Simulation summary

compound & space group & case & method & remark & highest optical phonon frequency at Γ [cm^-1] \\
\hline
HfTiInN & P-3m1 & - & DFT-PBEsol & without LO-TO splitting & 571 \\
trigonal Al1 Ge1 Sb1 Se1 & P3m1 & - & rVV10 & without LO-TO splitting & 364 \\
monoclinic ordered Ge0.875Si0.125 & Cm & +4.5% shear strain between [100] and [010] & MACE-MPA-0 (machine-learned potential) & without LO-TO splitting & 345 \\
rhombohedral Al4 As1 In1 Sb4 & R3m & - & CHGNet 0.3.0 (machine-learned potential) & without LO-TO splitting & 260 \\
α-magnesium hydride & P4_2/mnm & - & DFT-PBEsol & without LO-TO splitting & 1485 \\
tetragonal P3 Y2 Zr1 & I4/mmm & +1% biaxial strain in the (001) plane & PET-OMat-S (machine-learned potential) & without LO-TO splitting & 326 \\
L12 Pt3Pd & - & - & DFT-PBEsol & without LO-TO splitting & 211 \\
MnCuF6 & R-3 & on the lattice of MnAgF6 & DFT-PBEsol & doubtful: the cells may be in different spin or electronic states, so their differences needn't come from the stated change; without LO-TO splitting & 568 \\